Calculated properties

LDA (VWN) predicts that tetragonal lead strontium titanium oxide (PbSrTi2O6) in #123 (6 GPa) has a computed Eg of 1.89 eV. In the lab, Pb0.5Sr0.5TiO3 (alloy) shows an optical gap of 3.55 eV (film).

DFT-r2SCAN predicts that cubic Rh21B6Sn2 in #225 has a computed Eg of 0.00 eV.

mBEEF gives triclinic BaSc2Te4O12 in #2 (-3.6% axial strain in the [100] direction) a median optical transition energy of 7.761 eV.

DFT-HSE06 gives ScAgCr2O8 in I-4m2 (at 8 GPa) a computed Eg of 1.60 eV.

TM predicts that cubic lutetium sulfide (Lu3S4) in #220 has a computed Eg of 0.00 eV.

MACE-MPA-0 (machine-learned potential) predicts that CuIn2S4 in I-4 has a bulk modulus K of 17 GPa.

PET-OMat-S (machine-learned potential) predicts that tetragonal Zr-Ga-Sn compound Zr5GaSn2 in #140 has a formation enthalpy of -0.56 eV atom⁻¹.

DD-r2SCANH predicts that trigonal ordered GaSe0.625S0.375 in #156 has a computed Eg of 2.36 eV.